When La on the Hf site neighboring a Li interstitial (La$_{Hf}$–Li$_{i}$) in m-hafnium dioxide (defect charge +1, electron spin 1/2, point symmetry ~C1) is calculated with HSE06, the total hafnium spin population is -0.03 electrons, the total lanthanum spin population is 0.01 electrons, the total lithium spin population is 0.00 electrons and the total oxygen spin population is 1.02 electrons.
When Mg on the Hf site neighboring Y on the Hf site (MgHf–YHf) in ordered Hf$_{0.5}$Zr$_{0.5}$O$_2$ (Pc, No. 7) (polar orthorhombic, layer-by-layer Hf/Zr ordering on (001), defect charge 0, total spin 1/2, defect point group ≈ C1) is calculated with r2SCAN on HSE06 geometries (remark: a lower, rearranged state exists), the total hafnium spin population is -0.01 electrons, the total magnesium spin population is 0.00 electrons, the total oxygen spin population is 1.03 electrons, the total yttrium spin population is 0.00 electrons and the total zirconium spin population is -0.02 electrons.
When Sn on the Hf site (SnHf) in zircon-type hafnium orthosilicate (charge state -1, S = 1/2, approximately D$_{2d}$ symmetry) is calculated with r2SCAN on HSE06 geometries (remark: this charge is never the stable one), the total hafnium spin population is 0.02 electrons, the total oxygen spin population is 0.51 electrons, the total silicon spin population is 0.03 electrons and the total tin spin population is 0.44 electrons.